Simulation summary

Calculations on TiAuZn4 (P6/mmm) (on the lattice of ZrAuZn4) with r2SCAN+SOC yield a density of states within about 0.2 eV of the Fermi energy of 0.512 states/eV per atom.
Calculations on Al (Pm-3n) with r2SCAN meta-GGA yield a density of states within about 0.2 eV of the Fermi energy of 0.381 states/eV per atom.
Calculations on MgRuGa (Pmmm) (+1.6% biaxial strain in the (100) plane) with HISS yield a density of states within about 0.2 eV of the Fermi energy of 0.314 states/eV per atom, an average Fermi velocity of 7.500 10⁵ m/s, a strain energy per atom of 5.402 meV per atom and a ⟨σ_∥⟩ (tension positive) of 2.915 GPa.
With r2SCAN meta-GGA, we obtain for Sr₂CuO₄ (I4/mmm) (at 8 GPa) a density of states within about 0.2 eV of the Fermi energy of 0.223 states/eV per atom.
With GGA-PBEsol, we obtain for Co₂NiAl (P4/mmm) (-3% uniaxial strain along [110]) a density of states within about 0.2 eV of the Fermi energy of 1.154 states/eV per atom, an average Fermi velocity of 1.946 10⁵ m/s, a spin polarization around the Fermi energy of -69.85 %, a largest local spin magnetic moment μ_spin of 1.302 μ_B, a strain energy per atom of 8.765 meV per atom and a tension-positive uniaxial stress of -8.979 GPa.
Calculations on Pd2B (C2/m) with GGA-PBEsol yield a density of states within about 0.2 eV of the Fermi energy of 0.356 states/eV per atom, a Drude plasma energy ħω_p averaged over directions of 5.488 eV and a ρ × λ (directional average) of 10.49 10⁻¹⁶ Ω m².
With GGA-PBEsol, we obtain for Zr2Au3 (P4/nmm) a density of states within about 0.2 eV of the Fermi energy of 0.484 states/eV per atom.
Calculations on Zr2Zn (I4/mmm) with optB88-vdW yield a density of states within about 0.2 eV of the Fermi energy of 1.128 states/eV per atom and an average Fermi velocity of 3.295 10⁵ m/s.
Calculations on ordered Si₀.₅Ge₀.₂₅Sn₀.₂₅ (P3m1) (-3% biaxial strain in the (10-10) plane, other dimensions held) with WC yield a density of states within about 0.2 eV of the Fermi energy of 0.147 states/eV per atom, a strain energy per atom of 23.96 meV per atom and a ⟨σ_∥⟩ (tension positive) of -5.559 GPa.
Calculations on Ba₂CuNiGe₆ (Amm2) (at 2 GPa) with r2SCAN meta-GGA yield a density of states within about 0.2 eV of the Fermi energy of 0.318 states/eV per atom.
Calculations on Ti₄RuAlC₂ (P6̄m2) with HSE06 hybrid DFT yield a density of states within about 0.2 eV of the Fermi energy of 0.466 states/eV per atom.
Calculations on YTi₂N₃ (I4/mmm) (at 1.5 GPa) with revTPSS yield a density of states within about 0.2 eV of the Fermi energy of 0.400 states/eV per atom.